r²SCAN on r²SCAN+rVV10 geometries run on bare (101) surface of anatase TiO₂, surface Ti atom (bonded to 5 O, and to N of the adsorbate; 0.7 Å below the adsorbate-free surface's top heavy atom) beside intact adsorbed NH3, adsorbate coverage of 0.86 per nm² finished: Bader charge of Ti (ground state) = 2.30 e, Bader charge of Ti (with the core hole, counting its charge) = 2.10 e